DFT results

r²SCAN with semicore states run on a-InGaZnO (In:Ga:Zn = 3:2:1), O atom (bonded to 2 In and 1 Ga at 1.82 to 2.14 Å), defect-free, melt-quenched sample 1 (remark: such values missed their lab check; a learned potential made the glass) finished: ¹⁷O NMR quadrupolar coupling parameter C_Q = 5.10 MHz
LAK on r²SCAN geometries run on low-density amorphous InGaZnO4 (5.24 g/cm³), O atom (bonded to 1 In, 1 Ga and 1 Zn; 3.15 Å from the defect) at an O vacancy (charge 0; the missing O was bonded to 1 In, 1 Ga and 1 Zn; nearest metals Zn at 1.6 Å, Ga at 1.8 Å, In at 2.5 Å, Zn at 2.6 Å and In at 3.1 Å) (remark: such values missed their lab check; a learned potential made the glass) finished: ¹⁷O NMR quadrupolar coupling parameter C_Q = 4.96 MHz
LAK on r²SCAN geometries run on amorphous In-Ga-Zn oxide (In:Ga:Zn = 5:1:6), O atom (bonded to 2 In and 2 Zn; 3.64 Å from the defect) at interstitial H (charge +1; as a hydroxyl; nearest metals Zn at 2.4 Å, Zn at 2.5 Å, In at 2.5 Å, Zn at 2.5 Å and Ga at 2.6 Å) (remark: such values missed their lab check; a learned potential made the glass) finished: ¹⁷O NMR quadrupolar coupling parameter C_Q = 2.53 MHz
r2SCAN run on a-InGaZnO (In:Ga:Zn = 3:1:2), O atom (bonded to 2 In and 1 Ga at 1.81 to 2.23 Å), defect-free, melt-quenched sample 6 (remark: such values missed their lab check; a learned potential made the glass) finished: ¹⁷O NMR quadrupolar coupling parameter C_Q = 5.18 MHz, EFG asymmetry parameter η = 0.62
LAK on r²SCAN geometries run on amorphous oxide of Ga and Zn in the atomic ratio 1:1, O atom (bonded to 3 Ga; 2.86 Å from the defect) at interstitial H (charge +1; as a hydroxyl; nearest metals Ga at 2.2 Å, Zn at 2.4 Å, Zn at 2.5 Å, Zn at 2.6 Å and Ga at 2.7 Å) (remark: such values missed their lab check; a learned potential made the glass) finished: ¹⁷O NMR quadrupolar coupling parameter C_Q = 4.50 MHz
HSE06 on r²SCAN geometries run on amorphous oxide of In and Ga in the atomic ratio 3:1, O atom (bonded to 3 In and 1 Ga; 2.97 Å from the defect) at interstitial H (charge -1; as a hydroxyl; nearest metals Ga at 2.4 Å, Ga at 2.5 Å, In at 2.7 Å, Ga at 2.8 Å and In at 3.0 Å) (remark: such values missed their lab check; a learned potential made the glass; it may ionize in a larger cell; metals trap two of the electrons, and in HSE06 such forms are almost never as stable as charge +1; includes a lasting rearrangement of the glass) finished: ¹⁷O NMR quadrupolar coupling parameter C_Q = -2.83 MHz
HSE06 on r²SCAN geometries run on a-InGaZnO (In:Ga:Zn = 4:2:3), O atom (bonded to 1 In, 2 Ga and 1 Zn; 2.73 Å from the defect) at an O vacancy holding one H (charge -1; as H on metal; the missing O was bonded to 2 In and 1 Ga; nearest metals In at 1.9 Å, In at 2.1 Å, Ga at 2.9 Å, In at 3.1 Å and Ga at 3.2 Å) (remark: such values missed their lab check; a learned potential made the glass; it may ionize in a larger cell; metals trap two of the electrons, and in HSE06 such forms are almost never as stable as charge +1; includes a lasting rearrangement of the glass) finished: ¹⁷O NMR quadrupolar coupling parameter C_Q = -3.13 MHz
HSE06 on r²SCAN geometries run on a-InGaZnO (In:Ga:Zn = 1:1:4), O atom (bonded to 1 In and 3 Zn; 3.10 Å from the defect) at an O vacancy holding two H (charge 0; as two H on metals; the missing O was bonded to 4 Zn; nearest metals Zn at 1.9 Å, Zn at 2.0 Å, Zn at 2.1 Å, Zn at 2.1 Å and Zn at 3.7 Å) (remark: such values missed their lab check; a learned potential made the glass; includes a lasting rearrangement of the glass) finished: ¹⁷O NMR quadrupolar coupling parameter C_Q = -2.65 MHz
r2SCAN run on amorphous In-Ga-Zn oxide (In:Ga:Zn = 1:3:2), O atom (bonded to 2 Ga and 1 Zn at 1.82 to 1.92 Å), defect-free, quenched sample 3 (remark: such values missed their lab check; a learned potential made the glass) finished: ¹⁷O NMR quadrupolar coupling parameter C_Q = 4.88 MHz, EFG asymmetry parameter η = 0.46
HSE06 on r²SCAN geometries run on a-InGaZnO (In:Ga:Zn = 1:1:2), O atom (bonded to 1 In and 3 Zn; 3.25 Å from the defect) at an O vacancy (charge +2; the missing O was bonded to 1 In, 1 Ga and 2 Zn; nearest metals Zn at 1.8 Å, In at 2.3 Å, Zn at 2.5 Å, Zn at 3.0 Å and Ga at 3.1 Å) (remark: such values missed their lab check; a learned potential made the glass; includes a lasting rearrangement of the glass) finished: ¹⁷O NMR quadrupolar coupling parameter C_Q = 5.47 MHz
r2SCAN run on amorphous In-Zn oxide (In:Zn = 1:3), O atom (bonded to 1 In and 4 Zn; to 1 In and 3 Zn without the defect; 3.36 Å from the defect) at an O vacancy (charge +2; the missing O was bonded to 2 In and 2 Zn; nearest metals In at 1.6 Å, Zn at 2.8 Å, In at 2.8 Å, Zn at 3.2 Å and Zn at 3.2 Å) (remark: such values missed their lab check; a learned potential made the glass; includes a lasting rearrangement of the glass) finished: ¹⁷O NMR quadrupolar coupling parameter C_Q = 2.19 MHz, EFG asymmetry parameter η = 0.76
r2SCAN run on a-InGaZnO (In:Ga:Zn = 2:1:2), O atom (bonded to 2 In and 2 Zn; 2.79 Å from the defect) at interstitial H (charge +1; as a hydroxyl; nearest metals Zn at 2.5 Å, Zn at 2.6 Å, In at 2.8 Å, Zn at 2.9 Å and Zn at 3.0 Å) (remark: such values missed their lab check; a learned potential made the glass) finished: ¹⁷O NMR quadrupolar coupling parameter C_Q = 1.48 MHz, EFG asymmetry parameter η = 0.82
HSE06 on r²SCAN geometries run on amorphous oxide of Ga and Zn in the atomic ratio 2:1, O atom (bonded to 1 Ga and 2 Zn at 1.82 to 1.97 Å), defect-free, melt-quenched sample 1 (remark: such values missed their lab check; a learned potential made the glass; the sign means little, as η is near 1) finished: ¹⁷O NMR quadrupolar coupling parameter C_Q = -3.71 MHz
r²SCAN with semicore states run on a-InGaZnO (In:Ga:Zn = 2:1:1), O atom (bonded to 2 In and 2 Zn at 1.99 to 2.17 Å), defect-free, melt-quenched sample 5 (remark: such values missed their lab check; a learned potential made the glass) finished: ¹⁷O NMR quadrupolar coupling parameter C_Q = 2.21 MHz
LAK on r²SCAN geometries run on amorphous oxide of In and Zn in the atomic ratio 1:1, O atom (bonded to 3 In and 1 Zn; 2.74 Å from the defect) at an O vacancy (charge 0; the missing O was bonded to 2 In and 1 Zn; nearest metals In at 1.7 Å, Zn at 1.7 Å, In at 1.8 Å, Zn at 3.4 Å and Zn at 3.5 Å) (remark: such values missed their lab check; a learned potential made the glass) finished: ¹⁷O NMR quadrupolar coupling parameter C_Q = 4.14 MHz
r2SCAN run on amorphous In-Zn oxide (In:Zn = 2:1), O atom (bonded to 2 In and 2 Zn at 2.03 to 2.10 Å), defect-free, quenched sample 1 (remark: such values missed their lab check; a learned potential made the glass) finished: ¹⁷O NMR quadrupolar coupling parameter C_Q = 2.71 MHz, EFG asymmetry parameter η = 0.45